Simulation summary

Ti3Cu3SiGe2 in P-62m by HSE06 → density of states within about 0.2 eV of the Fermi level 0.519 states/eV per atom
HfMo2SiC4 in P3m1 by r2SCAN+SOC → density of states within about 0.2 eV of the Fermi level 0.203 states/eV per atom
LaAgBi2 in P4/nmm by r2SCAN+SOC → density of states within about 0.2 eV of the Fermi level 0.269 states/eV per atom
Sr2NiCuSb2 in P-6m2, biaxial ε∥ = +1.2%, (0001) plane by PBEsol → density of states within about 0.2 eV of the Fermi level 0.640 states/eV per atom, energy relative to the unstrained cell 3.569 meV/atom, mean in-plane stress, positive in tension 1.808 GPa
SrPd2SiAs in I4mm by optB88-vdW → density of states within about 0.2 eV of the Fermi level 0.463 states/eV per atom
W6Ge2P in P-62m by HSE06 → density of states within about 0.2 eV of the Fermi level 0.577 states/eV per atom
TiTaMo2O6 in R3, with the lattice vectors of TiVMo2O6 by SOGGA → density of states within about 0.2 eV of the Fermi level 0.682 states/eV per atom
Rh3CuGa2 in P-3m1 by vdW-DF2 → density of states within about 0.2 eV of the Fermi level 0.481 states/eV per atom